Simulation summary

hybrid DFT (HSE06) predicts that the (0001) surface of rhombohedral palladium gold bismuth antimonide Pd<sub>3</sub>AuBi<sub>2</sub>Sb<sub>6</sub> (space group R-3) (11.1 Å thick film) has a DOS near E<sub>F</sub> (about ±0.2 eV) of 0.369 states/eV per atom.